DFT results

## LiBaBiS3 (Pnma)
r²SCAN results
heat of formation: -1.41 eV/atom

## ScUO4 (P21/c)
r2SCAN+U results
B/G: 2.31
P-wave velocity VP: 6.04 km s⁻¹
transverse sound velocity: 3.16 km s⁻¹
Debye-averaged speed of sound: 3.54 km s⁻¹
Debye temperature: 441 K
glass limit of κ_lat: 1.2 W m⁻¹ K⁻¹

## ZnGaAl4 (Cmcm)
r²SCAN results
calculated energy band gap: 0.00 eV

## rhombohedral SbI3 (R-3)
r2SCAN+rVV10 results
compression modulus: 13 GPa